| Formula | Space group | System | Theory | ΔEf [eV] |
|---|---|---|---|---|
| rhombohedral InSiTe3 | R-3 | neutral vacant silicon site, Si-rich | r2SCAN+rVV10 | 1.98 |
| trigonal Ta2Mn4O9 | P-3c1 | neutral vacant oxygen site, O-rich | r2SCAN+U | 5.81 |
| triclinic Cu2C3S3 | P-1 | neutral vacant copper site, Cu-rich | DFT (r2SCAN) | 0.19 |
| TiTaC2 | P4/mmm | neutral C vacancy, C-rich | DFT (r2SCAN) | 0.66 |
| tetragonal BePd2Ti | P4/mmm | neutral vacant palladium site, Pd-rich | DFT (r2SCAN) | 2.80 |
| tetragonal GaPt5Mn | P4/mmm | neutral vacant manganese site, Mn-rich | DFT (r2SCAN) | 3.22 |
| cubic ZrAg3Te4 | P-43m | neutral vacant zirconium site, Zr-rich | r2SCAN+rVV10 | 4.14 |
| orthorhombic CrFeMgO4 | Imma | neutral vacant oxygen site, O-rich | r2SCAN+U | 5.11 |
| perovskite VLaO3 | Pnma | neutral vacant oxygen site, O-rich | DFT (r2SCAN) | 5.99 |
| triclinic W2Ag2O7 | P-1 | neutral vacant oxygen site, O-rich | DFT (r2SCAN) | 3.99 |
| Mg2In2Te5 | C2 | neutral Mg vacancy, Mg-rich | DFT (r2SCAN) | 3.49 |
| Sc2SnS | R-3m | neutral S vacancy, S-rich | r2SCAN+rVV10 | 4.96 |
| trigonal GaInAg2O4 | P-3m1 | neutral vacant oxygen site, O-rich | DFT (r2SCAN) | 3.44 |
| Zr2AlN | P63/mmc | neutral Al vacancy, Al-rich | DFT (r2SCAN) | 3.09 |
| orthorhombic Ni5HfO10B2 | Pnma | neutral vacant oxygen site, O-rich | r2SCAN+U | 5.41 |
| K4Na2Si6O15 | C2/c | neutral O vacancy, O-rich | DFT (r2SCAN) | 5.41 |